Calculated properties

compound & symmetry & functional & energy of formation [eV/atom] \\
\hline
ordered W$_{0.2}$Mo$_{0.8}$ & R-3m, No. 166 & PET-OMat-S (machine-learned potential) & 0.0 \\